[harmonic transition-state theory on rev-vdW-DF2] dissociation of adsorbed C₂H₆ into 2 adsorbed CH₃ on Mo(111) (remark: this method missed its lab check on barriers): log10 of the rate constant of the forward reaction in s⁻¹ at 200 °C = -5.2, log10 of the rate constant of the forward reaction in s⁻¹ at 300 °C = -2.1, log10 of the rate constant of the forward reaction in s⁻¹ at 400 °C = 0.1, log10 of the backward rate constant in site⁻¹ s⁻¹ at 300 °C and unit coverages = -5.7, log10 of the probability of reaction per surface impingement from the gas at 300 °C = -14.1
[ωB97M-V//ωB97X-D3(BJ)] F⁺ elimination from TaOF₂⁺ in vacuum to yield TaOF (remark: not checked against measurements; spin-contaminated): ΔE_diss(0 K) = 15.07 eV
[ωB97M-V/SMD//B3LYP-D4] second intermediate in the aqueous cleavage of the Si-N bond of SiF3-NHSiH3 (a cluster model of silicon nitride) by OH⁻ with N(CH3)4⁺, 3 further explicit waters, etchant at 1 mol/L, its parts already together, associative path; at this point: adduct: Wiberg bond index (WBI) for the Si-N bond to the departing group = 0.43, q_IAO(central Si) = 1.98 e, IAO partial charge of the leaving nitrogen atom = -0.95 e, new-bond Si–O Wiberg index = 0.83
[r2SCAN on an unrelaxed geometry taken from a crystal] gaseous Ni(C14H23)2 (C14H23 has SMILES CC(C)c1cc(C(C)C)c(C(C)C)[cH-]1), from the crystal with space group P-1, 1 formula unit per primitive cell: energy of the S = 0 state relative to the S = 1 state = 91 kJ/mol